Computed values

crystal	space group	theory	remark	absorption threshold for vertical transitions at α = 1 μm⁻¹ [eV]	calculated offset of the absorption onset above the band gap [eV]	absorption threshold for vertical transitions at α = 10 μm⁻¹ [eV]	linear absorption coefficient (direct transitions, 589 nm) [per μm]	ideal solar cell efficiency η (thickness L = 0.5 μm, direct absorption) [%]
K4ZrO4	P-1	r2SCAN shifted to the HSE06 gap	-	4.85	0.44	5.89	0.00	0.0
Sr3Se2S	Immm	r2SCAN+rVV10 shifted to the HSE06 gap	-	3.70	0.57	3.86	0.00	0.5
Cs3Nd2DyO6	C2/m	r2SCAN shifted to the HSE06 gap	4f levels left out	4.06	0.10	5.57	0.00	0.0
CsCoF3	C2/m	r2SCAN+U shifted to the HSE06 gap	-	4.89	0.07	4.94	0.00	0.0
C18H24N2O4	P-1	r2SCAN+rVV10 shifted to the HSE06 gap	-	5.74	0.37	5.91	0.00	0.0
K2Li14Pb3O14	Immm	r2SCAN shifted to the HSE06 gap	-	3.71	0.28	4.17	0.00	0.5
C3H6MnN4O4	Pca2_1	r2SCAN+rVV10 shifted to the HSE06 gap	-	4.93	0.17	6.33	0.00	0.0
C2H18CdN2O12S2	P-1	r2SCAN+rVV10 shifted to the HSE06 gap	-	7.33	0.62	8.57	0.00	0.0
Li4Br3Cl	Pmn21	r2SCAN shifted to the HSE06 gap	-	6.38	0.03	6.97	0.00	0.0
LaBr2Cl	P2_1/m	r2SCAN+rVV10 shifted to the HSE06 gap	-	4.93	0.11	5.07	0.00	0.0
CuMnBr3	P2_1/m	r2SCAN+U+rVV10 shifted to the HSE06 gap	-	3.58	0.27	4.08	0.00	1.2
Cr2(PO4)I	P21/c	r2SCAN+U shifted to the HSE06 gap	-	3.19	0.05	5.04	0.00	2.5
Cs4Rb3NaCl8	R-3m	r2SCAN+rVV10 shifted to the HSE06 gap	-	6.16	0.04	6.80	0.00	0.0
C8H8Cu3Na2O16	P-1	r2SCAN+rVV10 shifted to the HSE06 gap	-	3.51	0.01	3.55	0.00	0.7
KLiF2	P4/nmm	r2SCAN shifted to the HSE06 gap	-	9.16	0.26	9.73	0.00	0.0
Cs2CdBr3Cl	Immm	r2SCAN+rVV10 shifted to the HSE06 gap	-	4.17	0.40	4.80	0.00	0.0
Na2SrV4O12	P4/nbm	r2SCAN shifted to the HSE06 gap	-	4.63	0.06	4.83	0.00	0.0
BaCdAs2O7	P-1	r2SCAN shifted to the HSE06 gap	-	5.26	0.64	5.80	0.00	0.0
In2GaNpBr6	R3	r2SCAN+rVV10 shifted to the HSE06 gap	-	3.46	0.17	4.40	0.00	0.8
CsLiMo3O10	Pnma	r2SCAN shifted to the HSE06 gap	-	4.39	0.22	4.61	0.00	0.0
LiHgAsCl6	C2	r2SCAN+rVV10 shifted to the HSE06 gap	-	3.49	0.14	3.91	0.00	1.2
Sr6InCr(BO3)6	R-3	r2SCAN+U shifted to the HSE06 gap	-	6.02	0.58	6.08	0.00	0.0
C4H3BF2LiNO4	Pnma	r2SCAN+rVV10 shifted to the HSE06 gap	-	6.53	0.84	6.72	0.00	0.0
FeMoF5	C2/c	r2SCAN+U shifted to the HSE06 gap	-	4.14	0.45	5.20	0.00	0.0